crystal & space group & method & remark & result \\
\hline
TiAu4 & Immm & r2SCAN & - & shortest Au–Au distance 2.77 Å; Ti–Au nearest-neighbor distance 2.83 Å \\
Fe$_{4}$P$_{3}$O$_{12}$ & Cc, monoclinic & r2SCAN+U & - & bulk modulus B 122 GPa \\
GaMgSc$_{2}$ & P4/mmm, tetragonal & r2SCAN & metallic, and in good metals electrons carry most of the heat & κ$_{e}$ at room temperature (Wiedemann–Franz, PBEsol) 23 W m⁻¹ K⁻¹; ratio of bulk modulus to shear modulus 1.95; longitudinal sound velocity v$_{L}$ 5.46 km s⁻¹; speed of sound (transverse waves) 3.02 km s⁻¹; mean acoustic wave velocity 3.36 km s⁻¹; Debye temperature θ$_{D}$ 366 K; κ$_{L}$,min 0.86 W m⁻¹ K⁻¹ \\
Ni2ScTaO6 & R3 & r2SCAN+U & - & elastic constant C$_{11}$ 308 GPa; elastic constant C$_{12}$ 145 GPa; elastic constant C$_{13}$ 135 GPa; elastic constant C$_{33}$ 284 GPa; elastic constant C$_{44}$ 88.7 GPa; elastic constant C$_{14}$ -2.6 GPa \\
Al$_{3}$Pd & Pnma, orthorhombic & r2SCAN & - & Bader volume averaged over Pd sites 33.1 Å³; Bader volume averaged over Al sites 10.6 Å³ \\
AlAuPt$_{6}$ & P4/mmm, tetragonal & r2SCAN & - & CIELAB lightness 85; CIE a* -1; CIE b* 3; chroma C* 3 \\
Ba3PaV2O9 & Cm & HSE06 & - & calculated VBM–CBM gap 2.03 eV \\
PdZrGe & Pnma, orthorhombic & r2SCAN & - & G 82.6 GPa; E-modulus 212 GPa; transverse contraction ratio 0.28; ρ$_{calc}$ 8.73 g cm⁻³; bulk modulus (K) 161 GPa; A^U 0.18 \\